Computed values

Within r²SCAN, MgMnAl4Te8(110) surface (P-4) (remark: on the second side of (110), N next to Al, H to Te) is found to have a r2SCAN NH3(g) dissociative chemisorption barrier of 0.25 eV, a dissociation barrier of adsorbed NH3 (r2SCAN) of 1.69 eV, a NH3 dissociation TS energy (r2SCAN) of 0.25 eV and a r2SCAN energy of NH3 fragments coadsorbed on neighboring sites of -0.43 eV.

BaCu2Au3 (P6/mmm) was studied in r²SCAN, where its volume equals 20.0 Å³ per atom.

BeCN2 (I-4m2) was studied in HSE06, where its volume equals 9.5 Å³ per atom.

Within r²SCAN+rVV10, Sc5AsS4(010) surface (Immm) is found to have an electron work function of 2.89 eV.

Within r²SCAN, quasi-harmonic to first order, LuPuO4 (R-3m) is found to have a direction-averaged linear expansion coefficient αL(300 K) computed with the r2SCAN functional of 8.8 10⁻⁶/K, a linear thermal expansivity α averaged from 300 K to 1000 K using the r2SCAN meta-GGA of 9.9 10⁻⁶/K, a Grüneisen γ (300 K, r²SCAN) of 1.92 and an isochoric temperature derivative of pressure at room temperature from r2SCAN of 5.19 MPa/K.

Within r²SCAN, LaCuGe (P-6m2) is found to have a volume of 22.0 Å³ per atom.

Within r²SCAN, Ba2HfO4 (I4/mmm) is found to have a density ρ of 7.34 g/cm³, a formation energy with respect to competing phases of -10 meV/atom and an atomisation energy per atom of 6.54 eV atom⁻¹.

Within HSE06, Na18MnV5Cl36 (P-1) is found to have a density ρ of 1.99 g/cm³ and a formation energy with respect to competing phases of 2 meV/atom.

Within r²SCAN, a neutral N monovacancy in Zn3ScN3 (P6_3/mmc) (in the nitrogen-rich limit) is found to have a formation enthalpy of 1.07 eV.

AgRhS2 (R3m) was studied in r²SCAN+rVV10, where its density ρ equals 6.37 g/cm³, its formation energy with respect to competing phases equals 27 meV/atom and its atomisation energy per atom equals 4.21 eV atom⁻¹.

Within r²SCAN, TaW2Mo2 (P4/mmm) (spin polarisation off) is found to have a computed energy band gap of 0.00 eV.

Within HSE06, Na3H5Se4O16 (P-1) is found to have a computed direct band gap of 5.89 eV.